When the dication [Ce(HO₂)₂(H₂O)₅]²⁺ in water (distorted tricapped trigonal prismatic, singlet, ligand bound by 2 O and 2 OH, protonated at coordinated O ×2; ligand, in any protonation state: peroxide) is calculated with B3LYP-D4/C-PCM with no outer waters, the d_min(Ce–O_ligand) is 2.183 Å, the longest bond length from Ce to the ligand's O is 2.189 Å, the shortest bond length from Ce to the ligand's OH is 2.477 Å, the longest bond length from Ce to the ligand's OH is 2.503 Å, the shortest Ce–OH2 bond length is 2.486 Å and the longest Ce–OH2 bond length is 2.549 Å. We ran PBEsol + Boltzmann transport with electron-phonon scattering on Hg₂Mg (I4/mmm) (remark: the same calculation in r2SCAN missed its lab check on Hall coefficients for a constant mean free path) and found that its ordinary Hall effect (OHE) coefficient in a weak a-axis magnetic field at 295 K (negative for electrons) is -1.15 ×10⁻¹⁰ m³/C, its weak-field ordinary Hall constant at 295 K for a c-axis field (positive if hole-like) is -1.94 ×10⁻¹⁰ m³/C, its orientationally averaged weak-field ordinary Hall coefficient at 295 K is -1.41 ×10⁻¹⁰ m³/C and its 295 K Hall mobility calculated from directional means (phonon scattering only) is 12 cm2/V·s. We ran r²SCAN-D4//ωB97X-D3(BJ) on gaseous Ru(MeCp)H⁻ (doublet, anion of: hydrido(methylcyclopentadienyl)ruthenium) (remark: a ground state's spin is unsure) and found that its ΔE_elec (quartet − doublet) is 0.13 eV. When a Ge-on-Zr substitution in t-ZrO₂ is calculated with HSE06 (remark: the host's gap may be too narrow), the ε(0/-2) − Ev is 4.44 eV and the Ec − ε(0/-2) is 1.30 eV.